rev-vdW-DF2 on r2SCAN+rVV10 geometries gives one CH4 molecule in amorphous hydrogenated silicon carbonitride (a-SiCN:H) containing 21 at.% hydrogen (Si46N32C26H28 model) (remark: not checked against measurements; the glass is a bond-switching model; for the intact gas, which may also react with the glass) a barrier to permeation (highest point of the easiest path through the glass, relative to the free gas, median over 5 cells) of 3.05 eV.
PBE0-D3(BJ)//ωB97M-V predicts that the gas-phase reaction MoO2I2 + H2 → MoO2HI + HI (remark: not checked against measurements) has an activation enthalpy at 298 K (one step, from separated reactants) of 136.0 kJ/mol.
ωB97M-V/C-PCM//B3LYP-D4 predicts that the reaction of PO(OH)2-OSi(OH)3 (phosphosilicate glass model cluster) with HF in water to break the P–O bond (explicit solvation by 3 further H2O, 1 mol dm⁻³ etchant, by an associative mechanism) (remark: this method missed its lab check; the change with temperature is unreliable) has a log10 of the Eyring rate per bond in s⁻¹ (80 °C, 1 mol/L of etchant) of -4.7.
one-shot HSE06 on r2SCAN+rVV10 orbitals and geometries predicts that an unsupported (112) nanosheet comprising 8 cationic layers of t-ZrO2 (P42/nmc) (bare surfaces, 2 × 1 lateral supercell, indices for lattice parameters 3.6, 3.6 and 5.2 Å) (remark: not checked against measurements) has an energy of the crystal that it was cut from relative to the bulk monoclinic (P21/c) phase of 96.6 meV per cation.
ωB97X-D3(BJ) predicts that gaseous Rh(C5Me5)(CO) (name: carbonyl(pentamethylcyclopentadienyl)rhodium) (remark: a ground state's spin is unsure) has a shortest Rh-C distance (center to ligand) of 1.847 Å, a longest Rh-C distance (center to ligand) of 2.294 Å and a C-Rh-C5Me5 angle of 137 degrees.
r2SCAN ΔSCF gives a metal with a share of the trapped electrons at interstitial H (charge -1; with two electrons trapped on metals) in amorphous indium-gallium oxide (1:5 In:Ga) (remark: not checked against measurements; a learned potential made the glass; without the cell's charged background, about 0.2 eV higher per unit of positive charge; some sites include a lasting rearrangement of the glass; most sites are probably less stable than at charge +1) a core-level Ga 2p binding-energy shift (relative to its element's mean in the defect-free film, mean over 5 sites where that is Ga) of -0.54 eV, a core-level Ga 2p binding-energy shift (relative to its element's mean in the defect-free film, lowest of 5 sites where that is Ga) of -0.67 eV, a core-level Ga 2p binding-energy shift (relative to its element's mean in the defect-free film, highest of 5 sites where that is Ga) of -0.30 eV, a core-level In 3d binding-energy shift (relative to its element's mean in the defect-free film, mean over 8 sites where that is In) of -0.41 eV, a core-level In 3d binding-energy shift (relative to its element's mean in the defect-free film, lowest of 8 sites where that is In) of -0.63 eV and a core-level In 3d binding-energy shift (relative to its element's mean in the defect-free film, highest of 8 sites where that is In) of -0.20 eV.
DD-PBE0 on HSE06 geometries gives interstitial B (B_i) in monoclinic hafnia (charge 0, spin 1/2, about C1 symmetry, nucleus: O with 1 B at 1.48 Å and 3 Hf at 2.10 to 2.21 Å, 1.48 Å from the atom with the most spin) (remark: this charge is never the stable one) an isotropic ¹⁷O hyperfine coupling a of -10.7 MHz, an axial ¹⁷O hyperfine coupling b (A∥ = a + 2b) of -6.60 MHz, a quadrupole coupling eQVzz/h of ¹⁷O of -3.03 MHz and a net spin on the atom (in its Voronoi cell) of 0.052 electrons.
r2SCAN on r2SCAN+rVV10 geometries gives a free-standing (001) nanosheet of β-Ga2O3 (C2/m) containing 6 layers of cations (Miller indices referred to a 12.2 × 3.0 × 5.8 Å cell, clean surface) (remark: not checked against measurements) a surface energy (mean of both faces) of 1.61 J/m², an energy relative to the bulk β (C2/m) phase of 312.6 meV per cation and a magnitude of the difference between its faces' vacuum levels of 0.00 eV.
transition-state theory on rev-vdW-DF2//r2SCAN+rVV10 predicts that the etch step (*O)2Si(OH)2 + H2O(g) → (*O)Si(OH)3 + *OH (H2O breaking the Si-O back bond, with a neighbouring group of the surface as the proton's relay; once the site has reacted with 1 H2O) on amorphous SiO2 surface bearing 4.1 OH per square nanometer (scission of the 1.64 Å bond at the Si with starting Si-O bonds of 1.62, 1.63, 1.63 and 1.64 Å, in-plane cell area 1.45 nm²) (remark: r2SCAN+rVV10 missed its lab check on barriers; one patch of a glass that a learned potential made; one site of one small amorphous model; the surface is metastable, as it has a lower form) has a log10 of the rate of crossing the barrier in s⁻¹ (from the gas at 1 Torr, per free site, 250 °C) of -10.9, a log10 of the rate of crossing the barrier in s⁻¹ (from the gas at 1 Torr, per free site, 600 °C) of -5.4, a log10 of the rate constant of crossing the barrier in s⁻¹ (from the adsorbed state, 25 °C) of -21.6, a log10 of the rate constant of crossing the barrier in s⁻¹ (from the adsorbed state, 250 °C) of -6.6 and a log10 of the rate constant of crossing the barrier in s⁻¹ (from the adsorbed state, 600 °C) of 1.3.
HSE06 on r2SCAN geometries gives an O atom (bonded to 3 In; 3.92 Å from the defect) at interstitial H (charge +1; as a hydroxyl; nearest metals In at 2.4 Å, Ga at 2.7 Å, In at 2.7 Å, In at 2.8 Å and In at 2.9 Å) in amorphous indium-gallium oxide (3:1 In:Ga) (remark: such values missed their lab check; a learned potential made the glass) a quadrupole coupling C_Q of ¹⁷O of 4.30 MHz.
B2GP-PLYP-D3(BJ)//ωB97X-D3(BJ) gives the gas-phase DI channel e⁻ + TaF3Cl2 → 2e⁻ + TaF3Cl⁺ + Cl (remark: not checked against measurements) a thermochemical threshold energy at 0 K of 11.66 eV.
HSE06 on r2SCAN+rVV10 geometries predicts that layered hexagonal phase of GaN containing calcium at 25% and hafnium at 25% of the cation sites, constrained to stay flat (stress-free, Ga24Ca12Hf12N48 SQS supercell, one configuration) (remark: this method missed its lab check) has a theoretical band gap (counting any defect levels) of 2.28 eV.
r2SCAN on PBEsol geometries gives interstitial O at the 1/2⟨111⟩ screw dislocation in Mo (space group Im-3m) (Burgers vector 1/2⟨111⟩, line along ⟨111⟩, one defect per 8.1 Å of line) (remark: this method missed its lab check in other metals) a binding energy to the dislocation (positive if they attract) of 1.72 eV.
HSE06//r2SCAN+rVV10 gives the reaction HCl(g) → HCl(surface, split or whole) on previously adsorbate-free (10-10) face of AlN loaded with 3.2 HCl per square nanometer (simulation cell with a 0.93 nm² cross-section parallel to the surface) (remark: not checked against measurements) a mean reaction energy (from zero up to this coverage) of -3.31 eV and a mean reaction energy (from 2.2 per nm² up to this coverage) of -2.98 eV.
CCSD(T)//ωB97X-D3(BJ) predicts that the reaction MoI2(g) → MoI(g) + I(g) (remark: not checked against measurements) has a bond dissociation energy at 0 K of 2.54 eV.
rev-vdW-DF2//r2SCAN+rVV10 predicts that the reaction Mo(CO)6 → Mo(CO)5* + CO at a full inhibitor layer of butylamine (bound by BuNH2 → C4H11N*; 1.7 per nm²), less one molecule per cell, on amorphous Si3N4 film surface with NH2 and NH site densities of 4.3 and 4.3 nm⁻², respectively (cell footprint 1.16 nm²) (remark: not checked against measurements; its edge-sharing tetrahedra may be unusually reactive; one patch of a glass that a learned potential made; the slab has a lower form) has a transition-state energy (relative to the separated reactants) of 0.71 eV, an activation barrier (from the adsorbed state) of 1.19 eV, a shift of the transition-state energy by the inhibitor (inhibited less uninhibited surface, each at its best site) of 0.05 eV, a reaction energy (from the separated reactants to the adsorbed products) of 0.23 eV and a reaction energy (from the separated reactants to the separated products) of 0.23 eV.
ωB97M-V//ωB97X-D3(BJ) gives the gas-phase reaction SiH3I⁻ → SiH2I + H⁻ (remark: not checked against measurements) a dissociation energy at 0 K of 3.40 eV.
transition-state theory on ωB97M(2)//PBE0-D3(BJ) gives the gas-phase reaction SiH3(NSi2H6) → SiH(NSi2H6) + H2 (NSi2H6: disilylamido) (remark: not checked against measurements) a log10 of the high-pressure rate constant in s⁻¹ (200 °C) of -15.6, a log10 of the high-pressure rate constant in s⁻¹ (300 °C) of -10.4 and a log10 of the high-pressure rate constant in s⁻¹ (400 °C) of -6.7.
HSE06 predicts that an N vacancy with added 2 F near the interface of Si3N4 on Si(001) (in the silicon, 0.1 Å away from interface 1) (remark: one site in one model; not checked against measurements) has a binding energy (positive if bound) relative to 2 separate atoms of interstitial F 4.5 Å into the amorphous Si3N4 (Fermi level at the VBM of Si) of 6.17 eV, a binding energy (positive if bound) relative to 2 separate atoms of interstitial F 4.5 Å into the amorphous Si3N4 (Fermi level at mid-gap of Si) of 4.84 eV and a binding energy (positive if bound) relative to 2 separate atoms of interstitial F 4.5 Å into the amorphous Si3N4 (Fermi level at the CBM of Si) of 3.21 eV.
PBE0-D3(BJ)//ωB97X-D3(BJ) predicts that the gas-phase dissociation C6F14 → CF3CF2CF2CF2CF2CF2 + F (parent molecule: perfluorohexane) (remark: not checked against measurements) has a bond dissociation energy at 0 K of 5.10 eV.
HSE06 on r2SCAN geometries gives an O atom (bonded to 1 In and 2 Ga; 3.17 Å from the defect) at an O vacancy holding one H (charge -1; as H on metal; the missing O was bonded to 2 In and 2 Ga; nearest metals Ga at 1.8 Å, Ga at 2.3 Å, In at 2.5 Å, Zn at 3.4 Å and In at 3.5 Å) in amorphous InGaZnO4 (cooled at 270 K/ps) (remark: such values missed their lab check; a learned potential made the glass; the structure isn't a minimum in HSE06; it may ionize in a larger cell; metals trap two of the electrons, and in HSE06 such forms are almost never as stable as charge +1; includes a lasting rearrangement of the glass) a quadrupole coupling C_Q of ¹⁷O of 6.27 MHz.
r²SCAN gives t-phase (P42/nmc) HfO2 with Zr dopants on 50% of cation sites filling adjacent cation planes in turn, planes normal to b in the polar phase (fully relaxed Hf16Zr16O64 supercell) (remark: the same calculation in r2SCAN+rVV10 missed its lab check) an energy relative to the polar Pca21 phase of 56.9 meV per formula unit.
r²SCAN predicts that SiGe (F-43m) with Ga on 3.12% of the Si sites (7.3×10²⁰ cm⁻³) (ordered alloy, periodic array of neutral dopants, at the undoped r2SCAN lattice, no spin-orbit coupling) (remark: not checked against measurements) has an energy of the conduction valley at L relative to the band edge (undoped host) of 0.421 eV and a change on doping in the energy of the conduction valley at L relative to the band edge of 0.008 eV.
B2GP-PLYP-D3(BJ)//ωB97X-D3(BJ) gives gaseous SiMeBr2 (name: dibromo(methyl)silicon) (remark: not checked against measurements) a vertical ionization energy of 8.20 eV, an adiabatic ionization energy of 7.11 eV, a vertical electron affinity of 1.42 eV, an adiabatic electron affinity of 2.33 eV and an anion vertical detachment energy of 3.06 eV.